Calculated properties

compound	space group	system	method	remark	result
Sn-for-Ga substitution in a freestanding monolayer of GaTe	-	-	dielectric-dependent range-separated hybrid r²SCAN	such values missed their lab check	(+1/0) defect level above the top of the valence band 1.71 eV; (+1/0) defect level below the bottom of the conduction band 1.12 eV; CTL (+1/0) w.r.t. vacuum -4.37 eV; (0/−1) defect level above the top of the valence band 2.19 eV; (0/−1) defect level below the bottom of the conduction band 0.64 eV; CTL (0/-1) w.r.t. vacuum -3.89 eV
RuO4 adsorbate on Si(111) with a complete Si–H termination layer	-	molecular adsorption, coverage 0.87 nm⁻²	RPA@PBEsol//r²SCAN+rVV10	not checked against measurements; at best metastable, as a reacted form is lower in r2SCAN+rVV10; a bond of the surface opens	electronic adsorption energy ΔE_ads, exothermic negative -2.70 eV
gaseous P(SH)2⁻	-	singlet, anion of: bis(sulfanyl)phosphorus	ωB97X-D3(BJ)	-	ZPE 0.535 eV; lowest harmonic vibrational frequency 193 1/cm; highest harmonic frequency 2643 1/cm
a-SiO2 surface, OH coverage 4.1 nm⁻²	-	reaction O-SiH2(NEt2)* → O-SiH2(NHEt)* + CH2=CH2 (alkene elimination; following O-H* + SiH2(NEt2)2 → O-SiH2(NEt2)* + HNEt2; the grafted Si is bonded to one O of the surface), 1.45 nm² slab cell	rev-vdW-DF2//r²SCAN+rVV10	not checked against measurements; one patch of a glass that a learned potential made	reaction energy to the separated products 0.99 eV; reaction energy to the separated products at the best site found 0.90 eV; reaction energy ΔE before by-product desorption, products adsorbed 0.93 eV; desorption energy E_des (gaseous product) 0.06 eV
intermediate in the aqueous cleavage of the Si-H bond of Si-H at a corner of a ten-atom cage cut from silicon and capped with H, as on a (111) face (a cluster model of silicon) by water	-	3 further explicit waters, in pure water, associative path; at this point: adduct	B3LYP-D4/C-PCM	-	Si–H distance to the leaving group 1.497 angstrom; silicon–oxygen distance in the new bond 1.871 angstrom; ∠(new ligand–central atom–leaving group) 92 °
gaseous SbO2(OH)	-	name: hydroxodioxoantimony	ωB97X-D3(BJ)	-	shortest distance from the central antimony atom to a ligand oxygen atom 1.784 angstrom; longest Sb(center)–O(ligand) distance 1.916 angstrom; smallest angle subtended at antimony by two bonded oxygen atoms 109 °; θ_max(O–Sb–O) 141 °
amorphous indium gallium zinc oxide with an atomic ratio of In:Ga:Zn = 2:1:2	-	O atom (bonded to 2 In, 1 Ga and 1 Zn; 2.85 Å from the defect) at an O vacancy holding one H (charge +1; as H on metal; the missing O was bonded to 2 Ga and 1 Zn; nearest metals Ga at 1.8 Å, Zn at 2.1 Å, Ga at 2.3 Å, Zn at 2.9 Å and In at 3.2 Å)	HSE06 on r²SCAN geometries	such values missed their lab check; a learned potential made the glass	¹⁷O quadrupole coupling C_Q (eQV_zz/h) 3.64 MHz
an isolated pair of neutral Y and Tl atoms	-	lowest electronic state found, relative to the separate atoms	scalar-relativistic Hartree-Fock	not checked against measurements	two-body interaction energy at 0.35 Å separation 10682.3 eV; two-body interaction energy at 0.4 Å separation 7366.9 eV; two-body interaction energy at 0.45 Å separation 5164.7 eV; two-body interaction energy at 0.5 Å separation 3683.5 eV; two-body interaction energy at 0.6 Å separation 2019.7 eV; two-body interaction energy at 0.7 Å separation 1190.4 eV
gaseous Nb(O)H2	-	name: dihydridooxoniobium	ωB97X-D3(BJ)	-	Hirshfeld charge on Nb 0.73 e; Hirshfeld charge on O -0.38 e; q_Hirshfeld per H atom -0.18 e; Hirshfeld spin density on Nb 1.00; Hirshfeld spin density on O -0.02; Hirshfeld ρs per H atom 0.01
interstitial Cl in amorphous InGaZnO4	-	at a site where it rests at charge -1 as a chloride ion, with Cl bonded to In at 2.64 Å, Zn at 2.64 Å, Fermi level at the conduction band minimum, against ½Cl2	HSE06 (relaxed in HSE06)	a learned potential made the glass; not checked against measurements; one site in one model	energy of formation for charge state -1 -1.53 eV
a-HfO2 with OH coverage of 6.7 nm⁻²	-	C atom (bonded to H and 2 N; C-N 1.33 to 1.35 Å) of intact adsorbed 1,2,4-triazole, adsorbate coverage of 0.84 per nm²	HSE06 ΔSCF on r²SCAN+rVV10 geometries	not checked against measurements; one small patch, and a learned potential made the glass; less sure, as electrons probably drifted into a level that the hole pulls down	core-level C 1s binding-energy shift (relative to C bonded to H and 2 N in gaseous triazole, 1.32 and 1.36 Å from its heavy neighbours) -0.79 eV
SiH2I2 on the 0.25 ML hcp-O (2×2) precovered Ru(0001) surface	-	molecular adsorption, coverage 0.99 nm⁻²	r²SCAN+rVV10	at best metastable, as a reacted form is lower in r2SCAN+rVV10	substrate deformation energy E_def,sub 0.22 eV; adsorbate deformation energy 1.38 eV; interaction energy of the deformed adsorbate and surface -2.98 eV; nonlocal dispersion contribution to the adsorption energy -0.53 eV; zero-point energy change upon adsorption (ΔZPE) 0.01 eV; maximum harmonic frequency of the adsorbate 2210 1/cm
AlH2(CH3)/NiAl(110) with mixed Al/Ni termination	-	-	rev-vdW-DF2	this method missed its lab check	adsorbate binding energy (negative = attractive) -2.17 eV; formation energy with Al(s), CH4(g) and H2(g) as reference states -0.58 eV
gas-phase ion-pair formation e⁻ + C2H3F → CH2=CF⁺ + H⁻ + e⁻	-	parent molecule: fluoroethylene	B2GP-PLYP-D3(BJ)//ωB97X-D3(BJ)	not checked against measurements	0 K thermochemical limit for the reaction 12.99 eV
Si–Si bond cleavage by water in the Si cluster model Si(OH)3-SiH3 in the aqueous phase	-	in neat water with 3 additional explicit waters, associative route	ωB97M-V/C-PCM//B3LYP-D4	this method missed its lab check	G_rel of the reactant complex (RC) at 25 °C, with the infinitely separated reactants set to zero 11.3 kJ mol⁻¹; relative Gibbs energy of TS1 (Si-O formation, 25 °C, separated reactants taken as zero) 56.3 kJ mol⁻¹; Gibbs free energy of the first intermediate (adduct) relative to the separated reactants at 25 °C 46.4 kJ mol⁻¹; Gibbs free energy of TS2 (Si–Si cleavage and H transfer) relative to the separated reactants at 25 °C 103.9 kJ mol⁻¹; ΔG(IM2) relative to isolated reactants (bond cleaved, new group on central atom, T = 25 °C) 79.6 kJ mol⁻¹; ΔG‡ of TS3 (step with 3 H transfers) with respect to the separated reactants at 25 °C 81.3 kJ mol⁻¹
tetragonal PbTiO3	P4mm	H_O, 1b site, 1 Ti neighbours, mean distance 1.76 Å, μi = μi(elemental phase)	rev-vdW-DF2 with HSE06 band edges	not checked against measurements	formation energy with the Fermi level at midgap 3.82 eV; preferred defect charge q with the electron chemical potential at mid-gap 1 e
Hf4CuSi4	C2/m	r2SCAN structure, axes b < c < a	LAK	-	resistivity scaling figure of merit ρλ (constant-λ approximation, from orientation-averaged σ) 21.3 ×10⁻¹⁶ Ω m²
isolated Si⁰–Sr⁰ atom pair	-	energies in the center-of-mass system, collision at zero impact parameter, lowest state found	scalar-relativistic r²SCAN	not checked against measurements	r_min at 1000 eV 0.515 angstrom; r_min at 3000 eV 0.3377 angstrom
wurtzite AlN co-doped with Li (2.08% of cation sites) and Si (4.17% of cation sites)	-	cell and ions relaxed to zero stress, single Al45Si2LiN48 SQS cell	LDA	the same calculation in r2SCAN+rVV10 missed its lab check	ordinary component of the high-frequency dielectric tensor, E ⊥ c 4.46; ε∞ (E ∥ c) 4.69
fluorinated alpha-Al2O3(0001), 15.3 F/nm²	-	reaction Al(CH3COO)* + 2 F* → Al vacancy + AlF2(CH3COO)(g) at a top Al atom (originally bonded to 3 O and 3 F), lateral cell area of 1.37 nm²	RPBE//r²SCAN+rVV10	not checked against measurements	energy cost of releasing the etch product from the surface into the gas phase 0.96 eV
W5 cluster on defective freestanding 1L-MoS2, with 1 of every 16 top-face S atoms missing	-	putative global minimum, unreacted with the surface	PBEsol	the same calculation in r2SCAN+rVV10 missed its lab check; rests on an intact structure that is metastable against reacting with the surface	formation energy per metal atom (reference: bulk metal) 2.70 eV; per-atom atomisation energy of the adsorbed cluster into gas-phase atoms, leaving the clean slab 6.44 eV
SiCl2F on the Ru/Si-terminated CsCl-type RuSi(110) surface	-	-	rev-vdW-DF2	-	nearest-neighbour Si_ads–Ru_surf distance 2.35 angstrom; nearest-neighbour Cl_ads–Ru_surf distance 2.58 angstrom; internal F-Si bond length of the adsorbate 1.61 angstrom; largest Si-Cl bond length inside the adsorbate 2.21 angstrom
SiO2/Si(110) interface	-	Si vacancy (charge -1; spin moment 1 μB; 1.0 Å into the Si from the interface; nearest its centre are O at 1.5 Å, Si at 2.1 Å and Si at 2.2 Å) in a stack	PBEsol on HSE06 geometries	atoms' shifts narrowly missed their lab check; one small model of the interface	defect-induced initial-state O 1s core-level shift for one atom 3.8 Å from the defect center -0.05 eV; defect-induced initial-state Si 2p core-level shift for one atom 3.9 Å from the defect center -0.43 eV; defect-induced initial-state O 1s core-level shift for one atom 4.0 Å from the defect center -0.28 eV; defect-induced initial-state Si 2p core-level shift for one atom 4.0 Å from the defect center -0.44 eV
TiI2* → TiI* + I* on the Si-terminated C54-TiSi2(111) surface	-	-	harmonic transition-state theory on r²SCAN+rVV10//rev-vdW-DF2	the same calculation in rev-vdW-DF2 missed its lab check on barriers	log10 kf(200 °C) in s⁻¹ 9.4; log10 kf(300 °C) in s⁻¹ 9.9; log10 kf(400 °C) in s⁻¹ 10.2; log10 of the reverse rate constant in s⁻¹ at 300 °C, per site at unit coverages 11.4